Q: What does r²SCAN give for PdPb2 intermetallic in No. 140?
A: The density of states within about 0.2 eV of the Fermi level is 0.481 states/eV per atom.

Q: What does PBEsol+U give for CoPSe in No. 198?
A: The static dielectric constant is 23.6.

Q: What does DFT-LDA give for the potassium lithium arsenide K2LiAs in No. 160?
A: The volume is 26.8 Å³/atom.

Task: estimate the PBEsol+U result for the magnesium zinc mercury sulfide Mg2ZnHgS4 in No. 111.
Answer: electron effective mass 0.18 m_e